Relaxed structures from a DFT study of Ti on Mg's site next to a vacancy of O in MgO (Fm-3m)

They can include metastable forms, forms that only their symmetry keeps from distorting, and reference structures, such as a clean host or a free molecule. Many lattices were held, and may come from another functional. Learned potentials proposed many of the starting structures, and made any amorphous part.

A supercell with the defect (79 Mg, 79 O and 1 Ti atoms, charge +1, net moment 1 μB), relaxed in HSE06:
159
Lattice="4.2038 8.4076 -8.4076 8.4076 8.4076 4.2038 8.4076 -8.4076 4.2038" pbc="T T T"
Mg 4.204 6.282 -6.289
O 6.301 6.31 -6.312
Mg 6.321 8.409 -6.267
Mg 8.412 10.512 -6.3
O 8.416 2.092 -4.204
Mg 10.477 2.142 -4.205
Mg 4.204 4.199 -4.201
O 6.306 4.201 -4.205
Mg 8.4 4.211 -4.204
O 10.513 4.207 -4.205
O 4.204 6.304 -4.203
Mg 6.305 6.301 -4.199
O 8.405 6.307 -4.207
Mg 10.505 6.315 -4.205
O 6.301 8.407 -4.203
Mg 8.41 8.408 -4.2
O 10.506 8.408 -4.207
O 8.407 10.508 -4.205
Mg 10.509 10.505 -4.204
O 10.512 12.607 -4.205
Mg 6.306 0 -2.102
O 8.419 0.001 -2.114
Mg 10.495 0.001 -2.064
O 12.611 -0.014 -2.105
O 2.102 2.098 -2.104
Mg 4.208 2.104 -2.107
O 6.306 2.099 -2.102
Mg 8.403 2.104 -2.097
O 10.509 2.098 -2.1
Mg 12.612 2.115 -2.065
O 14.714 2.099 -2.1
O 4.203 4.201 -2.099
Mg 6.306 4.203 -2.102
O 8.408 4.202 -2.106
Mg 10.509 4.208 -2.099
O 12.612 4.204 -2.106
Mg 14.714 4.209 -2.097
O 6.306 6.304 -2.102
Mg 8.407 6.303 -2.105
O 10.509 6.306 -2.104
Mg 12.611 6.314 -2.098
O 14.715 6.308 -2.1
Mg 6.306 8.406 -2.102
O 8.407 8.407 -2.105
Mg 10.51 8.408 -2.106
O 12.611 8.408 -2.101
Mg 14.711 8.408 -2.103
O 16.827 8.408 -2.09
Mg 8.408 10.51 -2.105
O 10.509 10.508 -2.103
Mg 12.612 10.506 -2.102
O 14.716 10.507 -2.1
Mg 10.508 12.605 -2.1
O 12.611 12.609 -2.103
Mg 14.714 12.604 -2.099
Mg 6.308 -2.102 -0.001
O 8.41 -2.099 -0.003
Mg 10.509 -2.106 0.005
O 2.006 0.009 0
Mg 4.229 -0.001 0
O 6.309 0 -0.003
Mg 8.406 0.001 0.005
O 10.514 -0.001 0.001
Mg 12.611 -0.005 0.024
Mg 2.134 2.141 0
O 4.196 2.092 0
Mg 6.309 2.102 0
O 8.408 2.099 -0.001
Mg 10.506 2.105 0.009
O 12.612 2.099 0.002
Mg 14.716 2.106 0.01
Mg 4.211 4.211 0
O 6.305 4.201 0
Mg 8.408 4.199 -0.004
O 10.51 4.204 0.001
Mg 12.611 4.209 0.007
O 14.714 4.207 0
Mg 16.813 4.199 0
Mg 6.306 6.301 -0.006
O 8.408 6.305 -0.002
Mg 10.51 6.302 -0.005
O 12.609 6.308 0.002
Mg 14.711 6.306 0.001
O 16.828 6.318 0
Mg 18.907 6.266 -0.001
Mg 8.408 8.403 -0.025
O 10.505 8.407 -0.002
Mg 12.613 8.408 -0.005
O 14.711 8.408 0.002
Mg 16.789 8.407 -0.001
O 19.014 8.417 0
Mg 10.513 10.513 -0.01
O 12.611 10.507 0.001
Mg 14.71 10.51 -0.001
O 10.508 12.611 -0.001
O 4.203 -4.203 2.102
Mg 6.305 -4.198 2.097
O 8.407 -4.204 2.105
Mg 10.51 -4.199 2.098
Mg 4.204 -2.104 2.103
O 6.304 -2.1 2.099
Mg 8.408 -2.093 2.098
O 10.51 -2.102 2.103
Mg 12.612 -2.105 2.104
O 4.192 0 2.089
Mg 6.308 0.001 2.103
O 8.408 0.001 2.101
Mg 10.509 0 2.106
O 12.612 -0.001 2.105
O 6.303 2.099 2.1
Mg 8.407 2.098 2.101
O 10.51 2.101 2.103
Mg 12.611 2.103 2.105
O 14.713 2.103 2.102
O 4.204 4.204 2.102
Mg 6.305 4.197 2.098
O 8.408 4.201 2.103
Mg 10.51 4.198 2.099
O 12.61 4.206 2.104
Mg 14.713 4.206 2.102
O 16.816 4.206 2.099
O 6.31 6.31 2.108
Mg 8.408 6.282 2.085
O 10.505 6.311 2.108
Mg 12.612 6.304 2.1
O 14.713 6.309 2.102
Mg 16.815 6.304 2.103
O 18.922 6.311 2.095
O 8.408 8.394 2.105
Mg 10.524 8.409 2.063
O 12.6 8.408 2.113
Ti 8.408 -8.376 4.204
Mg 8.408 -4.151 4.204
O 10.506 -4.2 4.205
O 8.408 -2.093 4.204
Mg 10.514 -2.093 4.204
O 12.614 -2.1 4.207
Mg 8.408 0.002 4.203
O 10.513 0.001 4.207
Mg 12.609 0 4.199
O 14.718 -0.001 4.202
O 8.407 2.098 4.204
Mg 10.51 2.097 4.203
O 12.612 2.1 4.204
Mg 14.71 2.106 4.194
O 16.815 2.099 4.201
Mg 8.408 4.18 4.204
O 10.507 4.2 4.204
Mg 12.614 4.2 4.203
O 14.713 4.207 4.203
Mg 16.815 4.209 4.197
O 8.408 6.304 4.204
Mg 10.52 6.266 4.204
O 12.599 6.318 4.203
Mg 12.611 -2.104 6.304
Mg 14.698 0.001 6.267
Mg 12.607 2.104 6.3
O 14.712 2.099 6.303
Mg 16.815 2.115 6.268
